Calculated properties

Formula & Symmetry & Case & Functional & Remark & Result & experimental value \\
\hline
tetragonal C2CuLi & #123 & - & PBEsol & - & density of states within about 0.2 eV of the Fermi energy 0.057 states/eV per atom; G_H 27.08 GPa; Young's modulus (Voigt–Reuss–Hill average) 70.01 GPa; elastic modulus C11 62.00 GPa; elastic modulus C12 6.88 GPa; elastic modulus C13 1.58 GPa & - \\
RuPdNi2Si2 & P4mm & - & r²SCAN & - & atomic volume 12 Å^3/atom & - \\
ZrCo2P2 & P-3m1 & - & PBEsol & - & elastic modulus C33 297.4 GPa; elastic modulus C44 104.6 GPa; ν_VRH 0.304; longitudinal sound velocity v_l (polycrystalline) 6.835 km s⁻¹; polycrystalline transverse sound velocity 3.625 km s⁻¹; elastic Debye temperature θ_D 504.4 K & - \\
tetragonal HfO10Ta2W & #99 & +3.6% shear strain between [110] and [001] & CHGNet 0.3.0 (machine-learned potential) & - & softest optical mode frequency at q = 0 (negative if unstable) 18.80 1/cm & - \\
monoclinic InO3Y & #8 & - & EV93 & doubtful & hole effective mass m_h* harmonically averaged over directions 3.981 mₑ & - \\
As2O3 & R3m & - & LDA & doubtful: it relaxed to a cell whose proportions differ from the given one's by over 8% & computed E_g^dir 2.470 eV & As2O3 (monoclinic, P21/c): band gap = 4.0 eV \\
defect chalcopyrite Ga2MnS4 & - & +3% biaxial strain in the (001) plane & SevenNet-0 (machine-learned potential) & without LO-TO splitting & highest optical phonon frequency at Γ 314 1/cm & - \\
K2TlTaSe4 & I-42m & - & B3PW91 & - & atomic volume 34 Å^3/atom & - \\
orthorhombic AlGa3P3Sb & #38 & - & r²SCAN & - & hole effective mass m_h* harmonically averaged over directions 0.186 mₑ & - \\
rhombohedral As2In5N2Sb & #160 & - & PBEsol & - & bulk modulus B_0 64 GPa & - \\
tetragonal PSnSr & #129 & - & r²SCAN & - & density of states within about 0.2 eV of the Fermi energy 0.263 states/eV per atom & - \\
trigonal Ba2CaNbO9SrTa & #156 & - & WC & doubtful: it includes the strain energy of another functional's geometry & heat of formation -3.0 eV per atom & - \\
monoclinic Ga4O8Sn & #12 & - & HSE06 & - & computed band-gap energy 4.0 eV & - \\
trigonal Mo3Se7TaTe & #156 & - & HSE06+D3(BJ) & - & density of states within about 0.4 eV of the Fermi energy 0.178 states/eV per atom; G_H 49.20 GPa; Young's modulus (Voigt–Reuss–Hill average) 118.5 GPa; elastic modulus C11 202.2 GPa; elastic modulus C12 50.21 GPa; elastic modulus C13 15.02 GPa & - \\
Mg2Zn3S4Te & R3m & +1.5% biaxial strain in the (0001) plane, other dimensions held & PBEsol & without LO-TO splitting & highest optical phonon frequency at Γ 382 1/cm & - \\
tetragonal Se4SnZn2 & #82 & - & r²SCAN+D3(BJ) & - & heat of formation -0.6 eV per atom & - \\
orthorhombic NW2 & #59 & - & PBEsol & - & atomic volume 12 Å^3/atom & - \\
YAl2 & P6/mmm & +1% biaxial strain in the (0001) plane & LDA & doubtful & elastic strain energy 2.135 meV atom⁻¹ & - \\
rhombohedral MgSe2 & #166 & +3.6% biaxial strain in the (0001) plane, other dimensions held & PBEsol & - & computed band-gap energy 0.0 eV & - \\
Ca4SbTe2Cl & I4/mmm & - & mBEEF & - & atomic volume 32 Å^3/atom & - \\
rhombohedral AlB4P5 & #160 & - & PBEsol & without LO-TO splitting & highest optical phonon frequency at Γ 782 1/cm & - \\
hexagonal Ag2Al3Sc & #191 & - & HSE03 & - & computed band-gap energy 0.0 eV & - \\
InGa2AlAs4 & Pmm2 & +2.4% biaxial strain in the (100) plane, other dimensions held & HSE06 & without LO-TO splitting & highest optical phonon frequency at Γ 359 1/cm & - \\
tetragonal AuPt2Sc3 & #123 & - & PBEsol+SOC & - & density of states within about 0.2 eV of the Fermi energy 0.594 states/eV per atom & - \\